Computed values

1. cesium lead oxide Cs2PbO3 (Cmc2_1, no. 36): DFT-PBE cell volume per atom 23.6 A^3/atom
2. magnesium zinc oxide Mg2ZnO3 (I4/mmm, no. 139), -1.6% uniaxial strain along [100]: DFT-PBEsol lowest ω_opt(Γ) (< 0 if imaginary) 160.9 cm-1